{"compound": "Sc3PtCu2", "space_group": "P-3m1, trigonal", "method": "DFT (r2SCAN)", "theoretical density [g cm⁻³]": 7.36, "formation energy with respect to competing phases [meV/atom]": -8, "cohesion energy [eV atom⁻¹]": 4.92, "density of states at the Fermi level [per eV per atom]": 0.54}
{"compound": "Tl3BiCl6", "space_group": "P4_2/m, tetragonal", "method": "r2SCAN+rVV10", "theoretical density [g cm⁻³]": 5.92, "formation energy with respect to competing phases [meV/atom]": 11, "cohesion energy [eV atom⁻¹]": 3.00}
{"compound": "Mg6HfS8", "space_group": "Fm-3m, cubic", "method": "DFT (r2SCAN)", "theoretical density [g cm⁻³]": 3.40, "formation energy with respect to competing phases [meV/atom]": 10, "cohesion energy [eV atom⁻¹]": 4.38}
{"compound": "LaAg2Bi2", "space_group": "Cmcm, orthorhombic", "method": "HSE06 with spin-orbit coupling", "HSE06 energy gap without minus with spin-orbit interaction [eV]": 0.00}
{"compound": "HgCd3Se4", "space_group": "P-4m2", "method": "r2SCAN+rVV10", "ΔHf [eV atom⁻¹]": -0.60}
{"compound": "PaVO5", "space_group": "Pbcm, orthorhombic", "method": "DFT (r2SCAN)", "theoretical density [g cm⁻³]": 6.38, "formation energy with respect to competing phases [meV/atom]": -28, "cohesion energy [eV atom⁻¹]": 6.80}
{"compound": "Zn16SnSi16Sb31(20-1) slab", "space_group": "C2, monoclinic", "method": "DFT (r2SCAN)", "surface formation energy [J m⁻²]": 0.69}
{"compound": "CaRh6GeSb3", "space_group": "P-6m2, hexagonal", "method": "DFT (r2SCAN)", "V/N [A^3/atom]": 17.4}
{"compound": "ordered Mg0.8Zn0.2Se", "space_group": "R3m, rhombohedral", "method": "hybrid DFT (HSE06)", "calculated direct gap Eg^dir [eV]": 3.05, "calculated band gap including spin-orbit coupling [eV]": 2.92}
{"compound": "ordered Cd0.2Zn0.8Te0.8Se0.2", "space_group": "Imm2, orthorhombic", "system": "Te-site P", "method": "the study of a defect (r2SCAN+rVV10, against HSE06's band edges)", "ΔHf of the defect at EF = E_VBM + Eg/2 in its most favorable growth limit [eV]": 0.14, "formation energy of the defect on its preferred site (Fermi level at midgap, most favourable chemical potentials) [eV]": 0.14}
{"compound": "Ra2ZrS4(011) slab", "space_group": "Pnma, orthorhombic", "method": "DFT (r2SCAN)", "surface formation energy [J m⁻²]": 0.39}
{"compound": "CdI2-type GeI2", "method": "r2SCAN+U+rVV10", "bulk elastic modulus [GPa]": 18}